Formula & Symmetry & Functional & Remark & Result \\
\hline
Ba$_{2}$NiPtO$_{6}$ & P$\bar{3}$m1 & r²SCAN+U & elastically unstable & second-order elastic constant C$_{11}$ 151 GPa; second-order elastic constant C$_{12}$ 55.9 GPa; second-order elastic constant C$_{13}$ 32.5 GPa; second-order elastic constant C$_{33}$ 244 GPa; second-order elastic constant C$_{44}$ -1.2 GPa; second-order elastic constant C$_{14}$ 2.3 GPa \\
Sc$_{2}$Cr$_{4}$Fe$_{3}$C$_{3}$ & C2/c & r²SCAN & - & partial DOS of Sc 3d states at E$_{F}$ per eV and Sc atom 0.31; partial DOS of Cr 3d states at E$_{F}$ per eV and Cr atom 1.00; partial DOS of Fe 3d states at E$_{F}$ per eV and Fe atom 0.71; partial DOS of C 2p states at E$_{F}$ per eV and C atom 0.080 \\
Ba$_{4}$PoSe$_{3}$ & Pmmm & r²SCAN+rVV10 & - & heat of formation -2.23 eV per atom \\
TaRh$_{6}$Ga$_{5}$ & Cmmm & r²SCAN & - & optical reflectivity R at 450 nm 50 %; optical reflectivity R at 550 nm 49 %; optical reflectivity R at 633 nm 47 %; optical reflectivity R at 650 nm 47 % \\
YZr$_{4}$Zn$_{5}$ & P4/mmm & r²SCAN & - & electronic DOS at the Fermi energy 0.43 per eV per atom \\
Na$_{2}$TlHgCl$_{6}$ & R3 & HSE & - & theoretical smallest direct gap 0.77 eV \\
VMnCoGa & P$\bar{4}$3m & r²SCAN & - & minimum cobalt–gallium bond distance d$_{min}$ 2.45 Å; minimum vanadium–cobalt bond distance d$_{min}$ 2.50 Å; minimum vanadium–manganese bond distance d$_{min}$ 2.52 Å \\
Cs$_{2}$MnBr$_{5}$ & P4/mmm & r²SCAN+U+rVV10 & - & minimum manganese–bromine bond distance d$_{min}$ 2.50 Å; minimum cesium–bromine bond distance d$_{min}$ 3.69 Å \\